Simulation summary

When Zn2SiGeSe6 (space group R3) is calculated with r2SCAN+rVV10 (remark: doubtful: it includes the strain energy of another functional's geometry), the ΔE_f is -0.38 eV atom⁻¹.

We ran PET-OMAD-S (machine-learned potential) on InCdPS (space group R3m) and found that its lowest q = 0 optical phonon frequency ν_opt (minus sign if imaginary) is 46.68 cm^-1.

When GaPdSc (space group P-6m2) is calculated with PET-OMat-S (machine-learned potential), the lowest q = 0 optical phonon frequency ν_opt (minus sign if imaginary) is 90.06 cm^-1.

When CuK4CsO2Se (space group P4/mmm) (-1.5% strain applied along the [001] axis) is calculated with PBEsol+D3, the cell volume per atom is 27.9 A^3/atom.

We ran DFT (PBEsol) on AlGaSc2N4 (space group P4/mmm) and found that its ΔE_f is -1.33 eV atom⁻¹.

We ran OFR2 on HfTiB2 (space group Amm2) and found that its ΔE_f is -0.80 eV atom⁻¹.

We ran r2SCAN meta-GGA on Cu6AsN (space group Fm-3m) and found that its cell volume per atom is 18.0 A^3/atom.

When Ti3Pd5 (space group P4/mmm) (+1.6% biaxial strain in the (110) plane) is calculated with HSE06 hybrid DFT, the computed bandgap energy is 0.00 eV.

When Ga2AlCd3Ir6 (space group Cmmm) is calculated with DFT (PBEsol), the polycrystalline P-wave velocity is 4.520 km/s, the polycrystalline transverse sound velocity is 2.264 km/s and the Debye temperature from elastic wave velocities is 307.2 K.

We ran TPSS on CuPt (space group Cmcm) and found that its cell volume per atom is 13.6 A^3/atom.

We ran DFT-LDA on Al4AuRhY2 (space group Amm2) and found that its computed bandgap energy is 0.00 eV.

We ran rev-vdW-DF2 on InNb3 (space group Cmmm) and found that its D(E) averaged from about 0.2 eV below to about 0.2 eV above E_F is 0.942 states/eV per atom.